atomic F adsorbed on TiN(111), with a full layer of F in the places of the next N, coverage 1.08 per nm² by RPBE (remark: not checked against measurements; an idealized termination; a bond of the surface opens) -> adsorbate binding energy E_b (more negative = stronger binding) -3.39 eV, adsorption energy per half F2 molecule consumed, free F2 as reference -2.40 eV
Si2H6 adsorbed on Si-terminated IrSi(011) (axes b < a < c) by r2SCAN+rVV10//rev-vdW-DF2 (remark: the same calculation in rev-vdW-DF2 missed its lab check; some starts fell apart, so it may be short-lived) -> adsorption energy ΔE_ads (exothermic negative) -0.53 eV, E_form using SiH4 gas and H2 gas as references -0.40 eV
Cr(CO)6 adsorbed on bare NiAl(110), coverage 1.08 per nm², intact by rev-vdW-DF2 (remark: the same calculation in r2SCAN+rVV10 missed its lab check; at best metastable, as a reacted form is lower in r2SCAN+rVV10) -> adsorbate binding energy E_b (more negative = stronger binding) -0.28 eV
atomic H adsorbed on bare zinc-blende ZnS(110), coverage 0.82 per nm² by rev-vdW-DF2//r2SCAN+rVV10 (remark: the same calculation in r2SCAN+rVV10 missed its lab check; a bond of the surface opens) -> adsorbate binding energy E_b (more negative = stronger binding) -0.88 eV, adsorption energy per half H2 molecule consumed, free H2 as reference 1.55 eV
CO on an a-HfO2 slab with a surface density of 6.7 F per nm², coverage 0.84 per nm², intact by HSE06-D3//r2SCAN+rVV10 (remark: not checked against measurements; one small patch, and a learned potential made the glass; the surface is metastable, as it has a lower form) -> adsorbate binding energy E_b (more negative = stronger binding) -0.61 eV
SO2 adsorption on OH- and H-covered Si(100)-2×1, one OH and one H per dimer, all OH on the same side of the row, coverage 0.85 per nm², intact by r2SCAN+rVV10 (remark: not checked against measurements; at best metastable, as a reacted form is lower in r2SCAN+rVV10) -> adsorbate binding energy E_b (more negative = stronger binding) -0.57 eV
atomic I adsorbed on Ru/Si-terminated CsCl-type RuSi(110) by optB88-vdW//rev-vdW-DF2 (remark: the same calculation in rev-vdW-DF2 missed its lab check) -> adsorption energy ΔE_ads (exothermic negative) -2.67 eV, E_form using HI gas and H2 gas as references -1.59 eV
SiF4 on unpassivated, bare Mo(110), coverage 0.89 per nm², intact by rev-vdW-DF2 (remark: the same calculation in r2SCAN+rVV10 missed its lab check; at best metastable, as a reacted form is lower in r2SCAN+rVV10) -> adsorbate binding energy E_b (more negative = stronger binding) -0.37 eV
HNEt2 adsorbed on α-cristobalite SiO2(101) with 4.9 single silanols per nm², coverage 0.61 per nm², intact by RPBE-D3//r2SCAN+rVV10 (remark: the same calculation in r2SCAN+rVV10 missed its lab check; at best metastable, as a reacted form is lower in r2SCAN+rVV10) -> adsorbate binding energy E_b (more negative = stronger binding) -0.95 eV
Al(CH3CH(CH3)O)I2 bound to the Al termination of γ-TiAl(110) by optB88-vdW//rev-vdW-DF2 (remark: the same calculation in rev-vdW-DF2 missed its lab check; some starts fell apart, so it may be short-lived) -> adsorption energy ΔE_ads (exothermic negative) -2.88 eV, formation energy referenced to solid Al and gas-phase CH4, H2O, HI and H2 -3.67 eV
atomic H adsorbed on bare Cu(100), coverage 0.99 per nm² by RPBE (remark: the same calculation in r2SCAN+rVV10 missed its lab check) -> adsorbate binding energy E_b (more negative = stronger binding) -2.28 eV, adsorption energy per half H2 molecule consumed, free H2 as reference 0.01 eV
HCl on unpassivated, bare Rh(111), coverage 1.01 per nm², intact by RPBE (remark: the same calculation in r2SCAN+rVV10 missed its lab check; at best metastable, as a reacted form is lower in r2SCAN+rVV10) -> adsorbate binding energy E_b (more negative = stronger binding) -0.03 eV
SiH3(NMe2) adsorbed on hydroxylated wurtzite ZnO(10-10), with 3.0 terminal OH, 3.0 bridging OH and 3.0 H2O per nm², coverage 0.75 per nm², intact by rev-vdW-DF2//r2SCAN+rVV10 (remark: not checked against measurements; at best metastable, as a reacted form is lower in r2SCAN+rVV10) -> adsorbate binding energy E_b (more negative = stronger binding) -0.50 eV
SiBr2Cl2 on the Si-terminated C49-TiSi2(021) surface (a < c < b) by RPBE//rev-vdW-DF2 (remark: the same calculation in rev-vdW-DF2 missed its lab check) -> adsorption energy ΔE_ads (exothermic negative) 0.22 eV, formation energy referenced to gas-phase HCl, SiH4, HBr and H2 -2.46 eV
PH3 precursor or reactant on an unpassivated cubic TaN (100) surface, distorted, coverage 0.65 per nm², intact by RPBE (remark: the same calculation in r2SCAN+rVV10 missed its lab check; the thin slab distorts; the surface is metastable, as it has a lower form) -> adsorbate binding energy E_b (more negative = stronger binding) -0.38 eV
CH3OH(ads) on F-precovered Ir(111) with an F areal density of 13.6 × 10^14 cm⁻², 1.03 nm² cell by r2SCAN+rVV10//rev-vdW-DF2 (remark: the same calculation in rev-vdW-DF2 missed its lab check on clean surfaces) -> adsorption energy ΔE_ads (exothermic negative) -2.32 eV, E_ads − E_ads(clean surface), positive if weaker -1.42 eV
Ru(C2H5)Cp(CO)2 adsorbed on Ru(0001) precovered with 7.5 H per nm², 1.59 nm² cell by RPBE//rev-vdW-DF2 (remark: the same calculation in rev-vdW-DF2 missed its lab check on clean surfaces) -> adsorption energy ΔE_ads (exothermic negative) -0.04 eV, E_ads − E_ads(clean surface), positive if weaker 0.30 eV
Si2Cl6 adsorbed on the Si-terminated Mo3Si(110) surface by r2SCAN+rVV10//rev-vdW-DF2 (remark: the same calculation in rev-vdW-DF2 missed its lab check) -> adsorption energy ΔE_ads (exothermic negative) -0.71 eV, formation energy w.r.t. HCl(g) + SiH4(g) + H2(g) -5.63 eV
β-Si3N4(0001) surface bearing 6.0 OH and 6.0 NH per nm², with adsorbed NF3, coverage 0.67 per nm², intact by rev-vdW-DF2//r2SCAN+rVV10 (remark: not checked against measurements; the surface is metastable, as it has a lower form) -> adsorbate binding energy E_b (more negative = stronger binding) -0.18 eV
HBr precursor or reactant on an unpassivated β-Mo2N(001) surface, coverage 0.69 per nm², intact by rev-vdW-DF2 (remark: the same calculation in r2SCAN+rVV10 missed its lab check; the surface is metastable, as it has a lower form; at best metastable, as a reacted form is lower in r2SCAN+rVV10) -> adsorbate binding energy E_b (more negative = stronger binding) -0.50 eV
SiH3Cl adsorbed on Si-terminated NbSi2(10-12) by rev-vdW-DF2 (remark: this method missed its lab check; some starts fell apart, so it may be short-lived) -> adsorption energy ΔE_ads (exothermic negative) -1.00 eV, formation energy w.r.t. SiH4(g) + HCl(g) + H2(g) -1.76 eV
N2O on the hydroxylated (0001) face of alpha-phase Al2O3 bearing 15.3 bridging OH nm⁻², coverage 0.73 per nm², intact by RPBE-D3//r2SCAN+rVV10 (remark: not checked against measurements) -> adsorbate binding energy E_b (more negative = stronger binding) -0.33 eV
TiCl4 adsorbed on a free monolayer of WS2, coverage 0.72 per nm², intact by HSE06-D3//r2SCAN+rVV10 (remark: not checked against measurements) -> adsorbate binding energy E_b (more negative = stronger binding) -0.74 eV
hexafluoroacetylacetone (enol) adsorbed on bare Ge(100), with buckled dimers (p(2×2)), coverage 0.78 per nm², intact by RPBE-D3//r2SCAN+rVV10 (remark: the same calculation in r2SCAN+rVV10 missed its lab check) -> adsorbate binding energy E_b (more negative = stronger binding) -1.05 eV